Calculated properties

NaAuS2 (space group Amm2)
functional: DFT-r2SCAN
density: 5.08 g/cm³
energy above competing phases: 67 meV/atom
cohesive energy: 3.16 eV/atom

CuTh2Te6 (space group Pm)
functional: r²SCAN+rVV10
density: 7.50 g/cm³
energy above competing phases: 35 meV/atom
cohesive energy: 4.53 eV/atom
states at Fermi level: 0.10 per eV per atom

orthorhombic Hf2ZrTiH4 (space group #65)
functional: DFT-r2SCAN
density: 8.67 g/cm³
energy above competing phases: 27 meV/atom
cohesive energy: 4.49 eV/atom
states at Fermi level: 0.37 per eV per atom

trigonal PbB2O3F2 (space group #143)
functional: DFT-r2SCAN
density: 6.09 g/cm³
cohesive energy: 5.73 eV/atom

tetragonal Tl4CdI6 (space group #128)
functional: r²SCAN+rVV10
density: 6.99 g/cm³
energy above competing phases: -13 meV/atom
cohesive energy: 2.51 eV/atom

orthorhombic BaSnS3 (space group #62)
functional: DFT-r2SCAN
density: 4.70 g/cm³
energy above competing phases: 3 meV/atom
cohesive energy: 4.16 eV/atom
expt.: BaSnS3 (monoclinic): density = 4.14 g/cm³ (experimental)

rhombohedral La2CBr2 (space group #166)
functional: rev-vdW-DF2
density: 5.34 g/cm³

elpasolite cesium lithium lanthanum bromide
functional: r²SCAN+rVV10
density: 4.22 g/cm³
energy above competing phases: 14 meV/atom
cohesive energy: 3.74 eV/atom
expt.: Cs2LiLaBr6 (elpasolite, Fm-3m): density = 4.2 g/cm³ (single crystal, Ce-doped)

rhombohedral ordered GaSe0.25S0.75 (space group #160)
functional: r²SCAN+rVV10
density: 4.22 g/cm³
energy above competing phases: 14 meV/atom
cohesive energy: 3.74 eV/atom

Tl2UO4 (space group P-3m1)
functional: r²SCAN+rVV10
density: 9.61 g/cm³
energy above competing phases: 20 meV/atom
cohesive energy: 5.42 eV/atom

hexagonal VWP2 (space group #194)
functional: DFT-PBEsol
density: 9.08 g/cm³
states at Fermi level: 0.55 per eV per atom

orthorhombic K30CdO16 (space group #69)
functional: DFT-r2SCAN
density: 2.50 g/cm³
cohesive energy: 2.69 eV/atom

orthorhombic CsRuHgAs (space group #63)
functional: DFT-r2SCAN
density: 6.94 g/cm³
energy above competing phases: 18 meV/atom
cohesive energy: 2.98 eV/atom
states at Fermi level: 0.45 per eV per atom

tetragonal Mg8SiTe (space group #99)
functional: DFT-r2SCAN
density: 2.60 g/cm³
energy above competing phases: 252 meV/atom
cohesive energy: 2.08 eV/atom
states at Fermi level: 0.37 per eV per atom

hexagonal KBN (space group #174)
functional: DFT-r2SCAN
density: 1.17 g/cm³
cohesive energy: 4.82 eV/atom
states at Fermi level: 0.225 per eV per atom

rhombohedral calcium magnesium tungstate (Ca2MgWO6) (space group #146)
functional: DFT (LDA)
density: 5.68 g/cm³

trigonal Sc2Rh3In (space group #164)
functional: DFT-PBEsol
density: 8.85 g/cm³
states at Fermi level: 0.24 per eV per atom

monoclinic zinc cyanamide (ZnCN2) (space group #15)
functional: DFT-r2SCAN
density: 3.46 g/cm³
energy above competing phases: 42 meV/atom
cohesive energy: 4.77 eV/atom

Cs2HgF4 (space group I4/mmm)
functional: DFT-r2SCAN
density: 5.73 g/cm³
energy above competing phases: -10 meV/atom

rhombohedral Th2GeN2Te2 (space group #166)
functional: r²SCAN+rVV10
density: 8.43 g/cm³
energy above competing phases: 98 meV/atom
cohesive energy: 5.91 eV/atom

trigonal CaPaNi2P2 (space group #164)
functional: DFT-r2SCAN
density: 7.23 g/cm³
cohesive energy: 5.25 eV/atom
states at Fermi level: 0.559 per eV per atom

trigonal CaAs2O6 (space group #162)
functional: DFT-r2SCAN
density: 4.59 g/cm³
energy above competing phases: -73 meV/atom
cohesive energy: 4.70 eV/atom

tetragonal Ca2Ge2Bi (space group #127)
functional: DFT-r2SCAN
density: 5.60 g/cm³
energy above competing phases: 61 meV/atom
cohesive energy: 3.49 eV/atom
states at Fermi level: 0.20 per eV per atom

cubic YNiH3 (space group #221)
functional: DFT-r2SCAN
density: 5.80 g/cm³
energy above competing phases: 77 meV/atom
cohesive energy: 3.65 eV/atom
states at Fermi level: 0.16 per eV per atom